DFT results

CSe2 [P42/mnm, tetragonal], at a pressure of 0.5 GPa, P41212 starting geometry by r²SCAN+D3(BJ) => enthalpy relative to the Cmce structure 17.95 meV/atom
CO2 [P42/mnm, tetragonal], at p = 6 GPa by LDA (remark: doubtful: it includes the strain energy of another functional's geometry) => enthalpy relative to the Cmce structure -4.980 meV/atom